Computed values

* PbZnSb4O12 (P-31m): SevenNet-l3i5 (machine-learned potential) E_f -1.40 eV per atom
* GaMg14Li (Amm2, orthorhombic): SevenNet-0 (machine-learned potential) E_f -0.03 eV per atom
* VNbO4 (Cmmm): r²SCAN (remark: doubtful: it includes the strain energy of another functional's geometry) E_f -2.81 eV per atom
* Ba2SrSn3O9 (P-3m1): PBE E_f -2.17 eV per atom
* Zn2HgCdS4 (Cm, monoclinic): PBE+D3(BJ) (remark: doubtful: it includes the strain energy of another functional's geometry) E_f -0.62 eV per atom
* Al3B5N8 (Pmm2, orthorhombic): PBEsol (remark: doubtful: it includes the strain energy of another functional's geometry) E_f -0.87 eV per atom
* CsZrCl3 (P63/mmc): PBE E_f -1.71 eV per atom
* Mo4Se3Te5 (Pm, monoclinic): PET-OMat-S (machine-learned potential) (remark: doubtful: it includes the strain energy of another functional's geometry) E_f -0.34 eV per atom
* NaICl2 (R-3m, rhombohedral): LDA E_f -1.09 eV per atom
* V2ScN2Br (P-6m2, hexagonal): PBEsol E_f -1.10 eV per atom
* Nb4S7Se (Cm, monoclinic): PBE+D3(BJ) E_f -1.12 eV per atom
* Au2As2S3TeSe2 (Cm, monoclinic): PET-OMAD-S (machine-learned potential) E_f 0.05 eV per atom
* SnGe (P63/mmc): r²SCAN E_f 0.30 eV per atom
* ZnPb2S2Te (I4mm, tetragonal): PBE E_f -0.30 eV per atom
* BaLi4N2 (I41/amd, tetragonal): MACE-MPA-0 (machine-learned potential) E_f -0.40 eV per atom
* Hf2ScKO6 (P4/mmm, tetragonal): r²SCAN (remark: doubtful: it includes the strain energy of another functional's geometry) E_f -3.29 eV per atom